DFT results

With PET-OMat-S (machine-learned potential), we obtain for SrLi2Pt in Cmcm a wavenumber of the lowest-lying optical phonon at the Brillouin zone centre (negative if imaginary) of 41.67 1/cm.

With PBEsol, we obtain for Mg6Rh2Pt in P-3m1 a wavenumber of the lowest-lying optical phonon at the Brillouin zone centre (negative if imaginary) of 68.66 1/cm, a reflectivity R(λ = 589 nm) of 53.92 %, a RI at 589 nm of 2.408, an extinction coefficient k at 589 nm of 3.048 and an extinction coefficient k at 193 nm of 1.552.

Calculations on La2S2Se in R-3m with PET-OMat-S+D3(BJ) (machine-learned potential) yield a wavenumber of the lowest-lying optical phonon at the Brillouin zone centre (negative if imaginary) of 75.19 1/cm.

Calculations on Ni3Co2 in C2/c with MACE-MPA-0 (machine-learned potential) yield a wavenumber of the lowest-lying optical phonon at the Brillouin zone centre (negative if imaginary) of 137.4 1/cm.